Calculated properties

AlRu2W in Fm-3m, no. 225 by r2SCAN+SOC → density of states within about 0.2 eV of the Fermi level 1.013 states/eV per atom, mean Fermi velocity 2.165 10⁵ m/s
F6LiMg2Na in Amm2, no. 38, at a pressure of 2.5 GPa by PBEsol → electron effective mass 0.57 m_e
Sr4AgCuO8 in C2/m, -3% biaxial strain in the (001) plane by vdW-DF-C09 (remark: doubtful) → density of states within about 0.4 eV of the Fermi level 0.338 states/eV per atom
Au2GaSb in Pmn21, no. 31 by PBEsol → formation energy -0.10 eV/atom